Simulation summary

Within PET-OMAD-S (machine-learned potential), Cs2AgInI6 (P4/mmm) is found to have a formation energy of -0.98 eV per atom.
Within GGA-PBE, WTi₃N₄ (P-3m1, No. 164) (remark: doubtful: it includes the strain energy of another functional's geometry) is found to have a formation energy of -1.16 eV per atom.
AuSbAsCl (P3m1) was studied in PBE+D3(BJ), where its formation energy equals -0.01 eV per atom.
WSnS₄ (P-6m2, No. 187) was studied in SevenNet-l3i5+D3(BJ) (machine-learned potential), where its formation energy equals -0.53 eV per atom.
Ta5CrN6 (P-31m) was studied in GGA-PBE, where its formation energy equals -0.84 eV per atom.
Tl₃Pb (P6₃/mmc, No. 194) was studied in PET-OMAD-S (machine-learned potential), where its formation energy equals 0.00 eV per atom.
Within PET-MAD-S 1.6 (machine-learned potential), Zn₂SeTe (P3m1, No. 156) is found to have a formation energy of -0.70 eV per atom.
LuAlO3 (R3m) was studied in GGA-PBE, where its formation energy equals -3.20 eV per atom.
Within GGA-PBE, GaYSb₂ (P3m1, No. 156) is found to have a formation energy of -0.27 eV per atom.
Within GGA-PBE, SiGe (P-6m2, No. 187) is found to have a formation energy of 0.03 eV per atom.
PtIr (P-3m1, No. 164) was studied in GGA-PBEsol, where its formation energy equals 0.10 eV per atom.
Within GGA-PBE, CsCu₃HfSe₄ (P-43m, No. 215) (remark: doubtful: it includes the strain energy of another functional's geometry) is found to have a formation energy of -0.54 eV per atom.